Calculated properties

ordered CrSe0.5Te0.5 [#31] (+2.4% [100] uniaxial strain) was studied in LDA, where its magnetic moment equals 0.00 μB per atom. Co3Rh [#25] was studied in PBE, where its magnetic moment equals 1.42 μB per atom. A two-dimensional structure of ReSSe (constrained to the WSSe lattice) was studied in WC, where its magnetic moment equals 0.00 μB per atom. Measurements on unstrained MnSb (P63/mmc) find a saturation moment per atom of 1.76 μB (0 K). NiAs-type MnSb [#194] ((0001) in-plane biaxial strain of -1%) was studied in PBE, where its magnetic moment equals 1.57 μB per atom.